Calculated properties

compound; system; method; remark; longest Mo-Cl bond length within the adsorbate [Å]
Mo((CH3)3CN)2Cl2 adsorbed on Mo(110) precovered with 14.3 Zn per nm²; simulation cell of 1.75 nm² in the surface plane; rev-vdW-DF2; an adsorbed state may be short-lived; 2.79